Computed values

Fe2NCl (P3m1) (on the lattice of Co2NCl) was studied in PBE, where its net magnetic moment μ equals 0.89 μ_B/atom.